First-principles data

PET-MAD-S 1.6 (machine-learned potential) predicts that NbSb₂ in Immm (remark: doubtful: it relaxed to a cell whose proportions differ from the given one's by over 8%) has a formation energy of 0.37 eV/atom. LDA predicts that AlInPd₂Pt₂Ti₂ in P4̄m2 (remark: doubtful: it includes the strain energy of another functional's geometry) has a formation energy of -0.79 eV/atom. MACE-MPA-0 (machine-learned potential) gives ZnBa₂O₂Br₂ in C2/m a formation energy of -2.29 eV/atom. SCAN gives CaSr₂BaTe₄ in Cmmm a formation energy of -1.93 eV/atom. SevenNet-0 (machine-learned potential) gives Al₃Au₂CuTi₂Hf in Amm2 a formation energy of -0.51 eV/atom. PBEsol gives BaNa₄P₂ in R3̄m a formation energy of -0.51 eV/atom. PBEsol gives AuLi₃Se₂ in R3̄c a formation energy of -0.92 eV/atom. OFR2 gives Y₃Ca in P6̄m2 a formation energy of 0.05 eV/atom. rVV10 predicts that HfSnPtSeS5 in P1 has a formation energy of -0.78 eV/atom. r2SCAN predicts that ZnCd₂MgTe₄ in Pmm2 has a formation energy of -0.68 eV/atom. HSE06 predicts that CuTaZrHf in I4/mmm has a formation energy of 0.07 eV/atom. PBEsol gives ZnCdSi₂Sb₃P in P1 a formation energy of 0.02 eV/atom. r2SCAN predicts that Al₂Au₂Y in I4/mmm has a formation energy of -0.79 eV/atom. LDA predicts that HfC2 in P6/mmm has a formation energy of 0.72 eV/atom. PBEsol predicts that ZnCdPdSc in F4̄3m has a formation energy of -0.46 eV/atom. PBEsol predicts that YScF6 in Fm-3m has a formation energy of -4.04 eV/atom. mBEEF gives Mo₅Ta₃ in Im3̄m a formation energy of -0.17 eV/atom. LDA gives Li4Sr3SnPbN6 in Cm (remark: doubtful: it includes the strain energy of another functional's geometry) a formation energy of -0.53 eV/atom. r2SCAN predicts that Cd3As2O8 in P-1 has a formation energy of -1.42 eV/atom. Experiment gives Cd3As2O8 (phase not stated) a formation enthalpy of -1934.3 kJ/mol, or -1.5421 eV/atom (298.15 K). PBEsol gives RuW₄ in I4/m a formation energy of 0.13 eV/atom. RPA@r2SCAN predicts that Ni6SnSb in P-6m2 has a formation energy of -0.16 eV/atom. r2SCAN gives SrCa2Te3 in P-3m1 a formation energy of -1.96 eV/atom. PBEsol predicts that HgCd2SSe2 in P3m1 has a formation energy of -0.46 eV/atom. PBEsol predicts that NbPb₂O₄ in I4/mmm has a formation energy of -1.73 eV/atom.